Calculated properties

Within LAK on r2SCAN geometries, an O atom (bonded to 2 Ga and 1 Zn at 1.84 to 1.98 Å) in a-InGaZnO4 at a low density of 5.24 g/cm³ (pristine, quenched model 2) (remark: such values missed their lab check; a learned potential made the glass) is found to have a ¹⁷O QCC (C_Q) of 5.27 MHz.